Computed values

At the r2SCAN meta-GGA level, TiTaWAl (Imm2, orthorhombic) (remark: doubtful: differences from other cells or methods may come from unequal k-meshes, smearings or other settings) shows a highest zone-centre vibration of the computed cell of 345.9 cm⁻¹.
At the HSE06 hybrid DFT level, MgZn₂S₃ (P6₃mc, hexagonal) shows a volume of 20.7 Å³/atom.
According to B1WC, InPO4 (I-4) (on the lattice of GaPO4) has a computed smallest direct gap of 5.788 eV.
At the r2SCAN meta-GGA level, Sc3YAl8 (P3m1) shows a density of states within about 0.4 eV of the Fermi level of 0.547 states/eV per atom.
According to vdW-DF2, ZnPbP₂ (I4̄2d, tetragonal) has a volume of 26.9 Å³/atom.
At the r2SCAN meta-GGA level, Ti₂Pt₂Ni₂InAl (P4̄m2, tetragonal) (+0.5% uniaxial deformation along [001]) (remark: without LO-TO splitting) shows a top optical phonon of 328 cm-1.
At the r2SCAN meta-GGA level, Cs3RbN6I2 (P4) shows a volume of 29.6 Å³/atom.
According to DFT (PBEsol), Li₂PbS₃ (Imm2, orthorhombic) (remark: doubtful) has a mean electron mass of 0.39 m_e.
According to DFT (PBEsol), Be2Zn2S3Se (Pm) has a lowest optical phonon at the zone centre (negative if imaginary) of 63.92 cm⁻¹, a mean electronic relative permittivity of 6.055 and a long-wavelength refractive index (mean over directions) of 2.461.
According to PET-OMat-S (machine-learned potential), Na₃Ba₃AsSb₂ (P6̄2m, hexagonal) has a lowest optical phonon at the zone centre (negative if imaginary) of 65.31 cm⁻¹.
According to DFT (PBEsol), Cu3Ge (Pm-3m) has an electron-phonon coupling constant λ of 0.318 and an electrons' mean free path at 300 K of 12.90 nm.
At the r2SCAN meta-GGA level, TaNiSi (F4̄3m, cubic) (+2% biaxial strain parallel to (001), zero out-of-plane strain) shows a mean distance to the nearest neighbour of 2.470 Å, a shortest distance from Ni to its first shell of neighbours of 2.470 Å and a longest distance from Ni to its first shell of neighbours of 2.470 Å.
According to DFT (PBEsol), Cd₂Sn₂As₂BiSb (C2, monoclinic) (-1.2% uniaxial deformation along [100]) has an energy relative to the unstrained cell of 0.585 meV/atom and a uniaxial stress, positive in tension of -0.485 GPa.
At the PBE0 level, Li₂MgBr₄ (Cmmm, orthorhombic) (sheared by +1.5% between the [100] and [001] axes) (remark: without LO-TO splitting) shows a top optical phonon of 336 cm-1.
At the r2SCAN meta-GGA level, BaAg₂SiSe₄ (I4̄2m, tetragonal) (+1.5% biaxial strain parallel to (001), zero out-of-plane strain) shows a computed smallest direct gap of 1.494 eV.
According to SevenNet-l3i5 (machine-learned potential), TaPtRhZn (I4̄m2, tetragonal) has a shear modulus (Hill average) of 48.37 GPa, a Young's modulus (Hill average) of 134.5 GPa, an elastic constant C11 of 239.8 GPa, an elastic constant C12 of 166.8 GPa, an elastic constant C13 of 188.9 GPa and an elastic constant C33 of 279.2 GPa.